| compound | space group | system | functional | formation energy [eV/atom] | measured |
|---|---|---|---|---|---|
| Cd2Sn2SeTe3 | P4/mmm | - | MACE-MPA-0 (machine-learned potential) | -0.34 | - |
| Ge2BiSbTe5 | P1 | P1 order with 56% unlike pairs | PBEsol | -0.08 | - |
| anti-NiAs-type niobium mononitride | - | - | PBEsol | -1.36 | NbN (phase not stated): formation enthalpy = -56.2 kcal/mol (298 K) |
| AuSbSn2O6 | Pmm2 | - | PBE | -1.01 | - |
| In2PBi | R3m | - | r²SCAN | -0.13 | - |
| ZrNbMo2Si4 | Pmmm | - | PET-OMat-S (machine-learned potential) | -0.22 | - |
| zirconium orthogermanate | I-4m2 | - | LDA | -2.81 | - |
| Cd3SeTe2 | P3m1 | - | PET-OMAD-S (machine-learned potential) | -0.43 | - |